Calculated properties

[r2SCAN+U] copper nickel fluoride CuNiF6 [No. 148], element: Li: Li intercalation capacity = 110 mAh/g
[r2SCAN+U] manganese chromium oxide Mn3CrO8 [No. 12]: Li intercalation capacity = 76 mAh/g, average Li intercalation voltage = 2.86 V
[derived from the filling of voids (a learned potential's choice of filling)] chromium dioxide [No. 60], element: Li: Li intercalation capacity = 295 mAh/g
[r2SCAN+U] manganese vanadium oxide MnVO4 [No. 15], element: Li: Li intercalation capacity = 152 mAh/g
[derived from the filling of voids (a learned potential's choice of filling)] magnesium vanadium oxide MgV2O4 [No. 88], element: Li: Li intercalation capacity = 136 mAh/g
[derived from the filling of voids (a learned potential's choice of filling)] Li2NiGa4 [P4/mmm], element: Li: Li intercalation capacity = 75 mAh/g
[derived from the filling of voids (a learned potential's choice of filling)] calcium nickel manganese oxide Ca2NiMnO6 [No. 146], element: Li: Li intercalation capacity = 90 mAh/g
[r²SCAN] LuCu6O8Cl [No. 225]: Li intercalation capacity = 37 mAh/g, average Li intercalation voltage = 2.24 V
[r2SCAN+U] trigonal iron phosphate: Li intercalation capacity = 170 mAh/g, average Li intercalation voltage = 3.17 V
[r2SCAN+U] chromium vanadate-III: Li intercalation capacity = 154 mAh/g, average Li intercalation voltage = 2.26 V
[derived from the filling of voids (a learned potential's choice of filling)] MgFeF6 [P-1], element: Li: Li intercalation capacity = 133 mAh/g
[derived from the filling of voids (a learned potential's choice of filling)] calcium iron fluoride CaFeF6 [No. 9], element: Li: Li intercalation capacity = 124 mAh/g
[r2SCAN+U] Co2OF3 [No. 74]: Li intercalation capacity = 69 mAh/g, average Li intercalation voltage = 3.46 V
[derived from the filling of voids (a learned potential's choice of filling)] γ-manganese dioxide [No. 12]: Li intercalation capacity = 100 mAh/g
[derived from the filling of voids (a learned potential's choice of filling)] aluminum chromium vanadium oxide AlCrVO7 [No. 14], element: Li: Li intercalation capacity = 108 mAh/g
[r2SCAN+U] Sr2Mn(PO4)(P2O7) [No. 14]: Li intercalation capacity = 53 mAh/g, average Li intercalation voltage = 3.07 V